DFT-PBEsol predicts that the Ti-Cu-Pt compound Ti₅Cu₄Pt (space group P4/mmm, No. 123) has a density of states within about 0.2 eV of the Fermi energy of 1.125 states/eV per atom, a spin polarisation near the Fermi level of -3.74 % and a maximum local spin moment of 0.489 μB.
DFT-PBEsol gives SrPd2SnP (space group I4mm) (+2.4% biaxial strain in the (001) plane, other dimensions held) a density of states within about 0.2 eV of the Fermi energy of 0.453 states/eV per atom, an E(ε) − E(0) of 13.24 meV per atom and an avg. in-plane stress (+ = tension) of 4.231 GPa.
BLYP gives the Hf-Os-Co compound Hf₅Os₄Co (space group P4/mmm, No. 123) a density of states within about 0.2 eV of the Fermi energy of 0.417 states/eV per atom.
DFT-HSE06 gives the Sr-Ni-In compound SrNi₂In₂ (space group C2/m, No. 12) a density of states within about 0.2 eV of the Fermi energy of 0.419 states/eV per atom, an isotropic shear modulus μ (Hill approximation) of 26.76 GPa, a Young's modulus E in the Hill approximation of 69.59 GPa, a Poisson's ratio (Voigt–Reuss–Hill average) of 0.300, a polycrystalline P-wave velocity of 3.731 km/s and a polycrystalline transverse sound velocity of 1.994 km/s.
SG4 gives the Ti-Mn-Al compound TiMn₄Al (space group F4̄3m, No. 216) (-4.5% biaxial strain in the (111) plane) a density of states within about 0.2 eV of the Fermi energy of 1.132 states/eV per atom, an E(ε) − E(0) of 62.50 meV per atom and an avg. in-plane stress (+ = tension) of -19.50 GPa.
MS2 predicts that Ba2TiRuO6 (space group P4/mmm) has a density of states within about 0.2 eV of the Fermi energy of 0.416 states/eV per atom.
vdW-DF-C09 predicts that Hf₂TaS₂Se₄ (space group P3m1, No. 156) has a density of states within about 0.2 eV of the Fermi energy of 0.307 states/eV per atom.
SOGGA gives Ta5AgIn4 (space group P4/mmm) (on the lattice of Hf5AgIn4) a density of states within about 0.2 eV of the Fermi energy of 0.602 states/eV per atom.